| Crystal | Symmetry | System | Method | Remark | Result |
|---|---|---|---|---|---|
| tetragonal AlGaP₂ | P4̄m2 | - | WC | - | volume 20.3 Å³/atom |
| rhombohedral Cu₃Ru₂ | R3̄m | -1.5% equibiaxial strain in (0001), other strain components zero | CHGNet 0.3.0 (machine-learned potential) | - | energy relative to the unstrained cell 8.043 meV/atom; mean in-plane stress, positive in tension -7.335 GPa |
| cubic InO₆Sr₂V | Fm3̄m | - | DFT (PBEsol) | - | electron effective mass 2.08 m_e |
| tetragonal Ag₃I₂Na₃O₂ | P4̄m2 | - | DFT (PBEsol) | - | elastic constant C33 75.80 GPa; elastic constant C44 16.18 GPa |
| orthorhombic CuNi | Cmmm | at 6 gigapascals | PET-OMat-S (machine-learned potential) | - | volume 10.9 Å³/atom |
| monoclinic CSe₄Sn | C2/m | - | DFT (PBE) | doubtful: it includes the strain energy of another functional's geometry | formation energy 0.33 eV/atom |
| Zn2YNbO6 | Cc | - | r2SCAN meta-GGA | - | formation energy -2.60 eV/atom |
| cubic Co₂Ta | Fd3̄m | +0.5% equibiaxial strain in (111) | EAM (force field) | - | energy relative to the unstrained cell 0.627 meV/atom; mean in-plane stress, positive in tension 1.532 GPa |
| hexagonal MoReSe₄ | P6̄m2 | - | r2SCAN meta-GGA | - | density of states within about 0.2 eV of the Fermi level 0.365 states/eV per atom; spin polarisation near the Fermi level 90.08 %; largest spin moment on one atom 0.936 μB |
| monoclinic GePt₄Si₃ | Pm | at 16 gigapascals | RPBE | - | density of states at the Fermi level 0.216 states/eV per atom |
| MnBr2 | - | sheet, +0.5% biaxial strain in its plane | DFT (PBEsol) | - | lowest optical phonon at the zone centre (negative if imaginary) 86.49 cm⁻¹ |
| fluorite-type nickel disilicide | - | at 9 gigapascals | r2SCAN meta-GGA | - | density of states within about 0.2 eV of the Fermi level 0.263 states/eV per atom; mean Fermi velocity 6.937 10⁵ m/s |
| monoclinic F₃NaOV | C2/m | - | PBE+U | - | largest spin moment on one atom 1.090 μB |
| tetragonal AuBi₂Ga | P4/mmm | - | PET-OMAD-S (machine-learned potential) | - | bulk modulus 71 GPa |
| Sn3S2Se4 | C2/m | - | PBE+D3(BJ) | doubtful | static dielectric constant 19.5 |
| CsRbFCl | P4mm | - | PBE+D3(BJ) | doubtful: it includes the strain energy of another functional's geometry | formation energy -2.37 eV/atom |
| trigonal CrMnSeTe | P3m1 | in the unit cell of CrFeSeTe | DFT (PBEsol) | - | mean distance to the nearest neighbour 2.555 Å; mean distance from the Mn site to its 8 nearest neighbours 2.618 Å |
| tetragonal IrO₆W | P4/mmm | +0.5% equibiaxial strain in (100) | PET-MAD-S 1.6 (machine-learned potential) | - | volume 13.5 Å³/atom |
| trigonal C₂PbSi | P3m1 | - | GW (G0W0@PBEsol) | - | computed band gap 1.19 eV |
| ZrTiSi2 | Pmmm | - | DFT-LDA | - | volume 15.5 Å³/atom |
| siderite (FeCO3) | R-3c | +2% biaxial strain in the (11-20) plane, other dimensions held | SevenNet-0 (machine-learned potential) | - | energy relative to the unstrained cell 5.670 meV/atom; mean in-plane stress, positive in tension 4.225 GPa |
| orthorhombic GeO₈Si₂Sn | Imm2 | - | DFT (PBEsol) | - | computed band gap 2.57 eV |
| tetragonal HfN₅Ti₄ | I4/m | uniaxial strain ε = +1% along [001] | r2SCAN meta-GGA | - | lattice constant a 6.794 Å; lattice constant c 4.358 Å; density 7.263 g/cm³; mean distance to the nearest neighbour 2.108 Å; shortest distance from Ti to its first shell of neighbours 2.094 Å; longest distance from Ti to its first shell of neighbours 2.179 Å |
| orthorhombic CMoN₄Ti₄ | Imm2 | uniaxial strain ε = +0.75% along [010] | SevenNet-0 (machine-learned potential) | - | volume 9.8 Å³/atom |